When Ni₂UO₂(PO₄)₂ (C2/m, No. 12) is calculated with r2SCAN+U shifted to the HSE06 gap, the direct-transition absorption onset at α = 1 × 10⁴ cm⁻¹ is 3.63 eV, the theoretical absorption onset energy minus bandgap is 0.28 eV, the direct-transition absorption onset at α = 10 × 10⁴ cm⁻¹ is 4.29 eV, the coefficient of direct absorption for 589 nm light is 0.00 per μm and the ideal solar cell efficiency for a 0.5 μm thick absorber with direct absorption only is 0.7 %.
When YVSbO₆ (Cc, No. 9) is calculated with r2SCAN+U shifted to the HSE06 gap, the direct-transition absorption onset at α = 1 × 10⁴ cm⁻¹ is 3.00 eV, the theoretical absorption onset energy minus bandgap is 0.16 eV, the direct-transition absorption onset at α = 10 × 10⁴ cm⁻¹ is 3.06 eV, the coefficient of direct absorption for 589 nm light is 0.00 per μm and the ideal solar cell efficiency for a 0.5 μm thick absorber with direct absorption only is 3.2 %.
When Pb₂UO₂(PO₄)₂ (P1̄, No. 2) is calculated with r2SCAN shifted to the HSE06 gap, the direct-transition absorption onset at α = 1 × 10⁴ cm⁻¹ is 3.70 eV, the theoretical absorption onset energy minus bandgap is 0.10 eV, the direct-transition absorption onset at α = 10 × 10⁴ cm⁻¹ is 4.33 eV, the coefficient of direct absorption for 589 nm light is 0.00 per μm and the ideal solar cell efficiency for a 0.5 μm thick absorber with direct absorption only is 0.6 %.
When FrSbO(OH)₄ (P1̄, No. 2) is calculated with r2SCAN shifted to the HSE06 gap, the direct-transition absorption onset at α = 1 × 10⁴ cm⁻¹ is 5.62 eV, the theoretical absorption onset energy minus bandgap is 0.38 eV, the direct-transition absorption onset at α = 10 × 10⁴ cm⁻¹ is 6.39 eV, the coefficient of direct absorption for 589 nm light is 0.00 per μm and the ideal solar cell efficiency for a 0.5 μm thick absorber with direct absorption only is 0.0 %.
When CoTcF₆ (R3̄, No. 148) is calculated with r2SCAN+U shifted to the HSE06 gap, the direct-transition absorption onset at α = 1 × 10⁴ cm⁻¹ is 4.86 eV, the theoretical absorption onset energy minus bandgap is 1.09 eV, the direct-transition absorption onset at α = 10 × 10⁴ cm⁻¹ is 5.26 eV, the coefficient of direct absorption for 589 nm light is 0.00 per μm and the ideal solar cell efficiency for a 0.5 μm thick absorber with direct absorption only is 0.0 %.
When Mn₂ZrGe₄O₁₂ (P4/nbm, No. 125) is calculated with r2SCAN+U shifted to the HSE06 gap, the direct-transition absorption onset at α = 1 × 10⁴ cm⁻¹ is 4.40 eV, the theoretical absorption onset energy minus bandgap is 1.01 eV, the direct-transition absorption onset at α = 10 × 10⁴ cm⁻¹ is 5.34 eV, the coefficient of direct absorption for 589 nm light is 0.00 per μm and the ideal solar cell efficiency for a 0.5 μm thick absorber with direct absorption only is 0.2 %.
We ran r2SCAN+U shifted to the HSE06 gap on Fe₃(AsO₄)₂(O₂)₄ (P1, No. 1) and found that its direct-transition absorption onset at α = 1 × 10⁴ cm⁻¹ is 3.42 eV, its theoretical absorption onset energy minus bandgap is 0.16 eV, its direct-transition absorption onset at α = 10 × 10⁴ cm⁻¹ is 3.89 eV, its coefficient of direct absorption for 589 nm light is 0.00 per μm and its ideal solar cell efficiency for a 0.5 μm thick absorber with direct absorption only is 1.5 %.
When Nd₃ScO₆ (R3̄, No. 148) is calculated with r2SCAN shifted to the HSE06 gap (remark: 4f levels left out), the direct-transition absorption onset at α = 1 × 10⁴ cm⁻¹ is 5.95 eV, the theoretical absorption onset energy minus bandgap is 0.17 eV, the direct-transition absorption onset at α = 10 × 10⁴ cm⁻¹ is 6.05 eV, the coefficient of direct absorption for 589 nm light is 0.00 per μm and the ideal solar cell efficiency for a 0.5 μm thick absorber with direct absorption only is 0.0 %.
When C₁₀H₃Br₂Cl₂IN₂ (P1, No. 1) is calculated with r2SCAN+rVV10 shifted to the HSE06 gap, the direct-transition absorption onset at α = 1 × 10⁴ cm⁻¹ is 4.10 eV, the theoretical absorption onset energy minus bandgap is 0.03 eV, the direct-transition absorption onset at α = 10 × 10⁴ cm⁻¹ is 4.34 eV, the coefficient of direct absorption for 589 nm light is 0.00 per μm and the ideal solar cell efficiency for a 0.5 μm thick absorber with direct absorption only is 0.0 %.
When Rb₂PdBr₂Cl₂ (Pmm2, No. 25) is calculated with r2SCAN+rVV10 shifted to the HSE06 gap, the direct-transition absorption onset at α = 1 × 10⁴ cm⁻¹ is 3.78 eV, the theoretical absorption onset energy minus bandgap is 0.92 eV, the direct-transition absorption onset at α = 10 × 10⁴ cm⁻¹ is 4.05 eV, the coefficient of direct absorption for 589 nm light is 0.00 per μm and the ideal solar cell efficiency for a 0.5 μm thick absorber with direct absorption only is 1.0 %.
When Ba₂SrGe₁₂O₂₇ (C2, No. 5) is calculated with r2SCAN shifted to the HSE06 gap, the direct-transition absorption onset at α = 1 × 10⁴ cm⁻¹ is 5.40 eV, the theoretical absorption onset energy minus bandgap is 0.20 eV, the direct-transition absorption onset at α = 10 × 10⁴ cm⁻¹ is 6.23 eV, the coefficient of direct absorption for 589 nm light is 0.00 per μm and the ideal solar cell efficiency for a 0.5 μm thick absorber with direct absorption only is 0.0 %.
When Rb2Mg(SeO3)2 (R-3m) is calculated with r2SCAN shifted to the HSE06 gap, the direct-transition absorption onset at α = 1 × 10⁴ cm⁻¹ is 6.15 eV, the theoretical absorption onset energy minus bandgap is 0.04 eV, the direct-transition absorption onset at α = 10 × 10⁴ cm⁻¹ is 6.17 eV, the coefficient of direct absorption for 589 nm light is 0.00 per μm and the ideal solar cell efficiency for a 0.5 μm thick absorber with direct absorption only is 0.0 %.